Computed values

With DFT-r2SCAN, we obtain for thortveitite (O7Sc2Si2) (at 10 GPa) a harmonic average of the effective mass of holes over crystal directions of 2.568 m₀.
With PBEsol+D3, we obtain for CO2 in P42/mnm (remark: doubtful) a harmonic average of the effective mass of holes over crystal directions of 3.266 m₀.